At the r2SCAN+rVV10 level, TiSi2(C54)(001), rearranged from the bare surface, at 0.6 adsorbed F per nm² (1.57 nm² cell) (remark: a rebuilt layer, which a real surface needn't reach; from a provisional projection) shows a mean ICOHP prior to modification of the retained back-bonds to Si and Ti neighbours, for surface Ti later bound to 1 newly introduced F of -1.90 eV and an average ICOHP of intact back bonds to Si and Ti after modification, for surface Ti bonded to 1 added F of -1.86 eV.